First-principles data

[LAK on r2SCAN geometries] amorphous InGaZnO_x (In/Ga/Zn molar ratio 2/1/2), O atom (bonded to 2 In and 2 Zn at 1.95 to 2.26 Å), defect-free, melt-quenched sample 1 (remark: such values missed their lab check; a learned potential made the glass): C_Q(¹⁷O) = -1.46 MHz
[RPBE//r2SCAN+rVV10] Si₀.₅Ge₀.₅(100)-(2×1) slab with every dimer atom bonded to a single F, etch step (*Ge)(*GeF)(*Si)SiF + H(g) → (*Ge)(*Si)SiHF + *GeF• (H• breaking the Si-Ge dimer bond, from the Si side), starting geometry around one Si atom: bonds of 1.59 Å (Si-F), 2.36 Å (Si-Si), 2.39 and 2.47 Å (Si-Ge), in a cell of 1.22 nm² (remark: not checked against measurements; one random arrangement of the alloy): reaction energy from the separated reactants to the product = -1.60 eV
[r²SCAN] polar orthorhombic (Pca21) HfO₂ with Sr on 6.25% of the cation sites and compensating vacancies on 3.12% of the O sites, (001) thin film under +2% epitaxial strain, equal biaxial, one Hf₃₀Sr₂O₆₂ SQS supercell, single-domain, Cartesian 1 along the longest lattice vector of the polar cell, 3 along +P with fluorite as the zero of polarization (remark: not checked against measurements): piezoelectric coefficient e33 = -2.07 C m⁻², piezoelectric coefficient e31 = -3.48 C m⁻², piezoelectric coefficient e32 = -2.33 C m⁻², piezoelectric coefficient e15 = -0.97 C m⁻², piezoelectric coefficient e24 = 0.13 C m⁻²
[PBE0-D3(BJ)//ωB97X-D3(BJ)] pre-reactive complex in the gas-phase reaction of MoO₂Br₂ with C₆H₅OH to give MoO₂(OC₆H₅)Br and HBr, singlet; second reactant: a molecular model of a phenolic hydroxyl; surface modeled: an oxidised carbon mask, or a resist (remark: not checked against measurements): enthalpy at 298 K with respect to the infinitely separated reactants = -27.1 kJ mol⁻¹
[DD-PBE0 on HSE06 geometries] diamond cubic Si (Fd-3m), Be on Si's site, charge -1, spin 1/2, about C3v symmetry, nucleus: Si with 1 Be at 2.20 Å and 3 Si at 2.35 to 2.37 Å, 3.65 Å from the atom with the most spin, mean of 3 alike (remark: probably depends on the cell's size): atomic spin population (Voronoi partitioning) = 0.023 electrons
[DLPNO-CCSD(T)/CBS//B3LYP-D4 plus ωB97M-V/SMD solvation] transformation of CH₃C(O)OOH plus GeH₂(OH)(SnH₃) into CH₃COOH plus GeH₂(OH)(OSnH₃) under aqueous conditions, 1 M in pure H2O, no dissociation, no explicit solvent waters (remark: checked against only a few measurements): ΔG at 25 °C = -371.9 kJ mol⁻¹
[r2SCAN with semicore states] a-Ga-Zn-O (cation ratio Ga:Zn = 1:5), O atom (bonded to 1 Ga and 3 Zn at 1.81 to 2.20 Å), defect-free, melt-quenched sample 1 (remark: such values missed their lab check; a learned potential made the glass): C_Q(¹⁷O) = 3.44 MHz
[r2SCAN+rVV10] α-cristobalite SiO2(101) with 4.9 single silanols per nm², reaction O-Hf(MeCp)2(OMe)* → O-HfH(MeCp)2* + H2C=O (β-hydride elimination; following O-H* + Hf(MeCp)2Me(OMe) → O-Hf(MeCp)2(OMe)* + CH4; the grafted Hf is bonded to one O of the surface), 1.63 nm² cell (remark: not checked against measurements): reaction energy to the separated products = 2.66 eV, reaction energy, final state = products on the surface before desorption = 2.41 eV, energy cost of desorbing the gaseous product from the surface = 0.25 eV
[scalar-relativistic MP2] an isolated pair of neutral Ti and Bi atoms, lowest electronic state found, relative to the separate atoms (remark: not checked against measurements): pair interaction energy at an interatomic distance of 1 Å = 199.7 eV
[r²SCAN] amorphous InGaZnO_x (In/Ga/Zn molar ratio 5/1/6), O atom (bonded to 2 In, 1 Ga and 1 Zn; 2.68 Å from the defect) at an O vacancy holding one H (charge -1; as H on metal; the missing O was bonded to 4 In; nearest metals In at 1.7 Å, In at 2.2 Å, In at 2.3 Å, In at 2.6 Å and In at 3.7 Å) (remark: such values missed their lab check; a learned potential made the glass; it may ionize in a larger cell; metals trap two of the electrons, and in HSE06 such forms are almost never as stable as charge +1): C_Q(¹⁷O) = 2.30 MHz, quadrupolar asymmetry = 0.82
[RPBE//r2SCAN+rVV10] clean W(110) surface after uptake of 4.7 O atoms/nm², reaction 1/2 O2(g) → O(surface), 0.85 nm² surface cell (remark: r2SCAN+rVV10 missed its lab check): avg. reaction energy, zero to current coverage = -3.84 eV, average reaction energy from 3.5 per nm² to this coverage = -3.71 eV
[DD-RSH-CAM] α-gallia (R3̄c, No. 167), Mg_Ga center (remark: this method missed its lab check): minimum stable charge state = -1 e